DFT results

trigonal lanthanum tin iodide (La<sub>2</sub>SnI<sub>2</sub>) (P-3m1), neutral argon interstitial defect, 35-atom supercell, referenced to the pure elements; DFT-LDA (remark: doubtful: it includes the strain energy of another functional's geometry); E<sub>f</sub>: 0.39 eV
MgLa2O4 (Cmce), (110) surface, 7.5 Å film; LAK; calculated band gap E<sub>g</sub>: 3.40 eV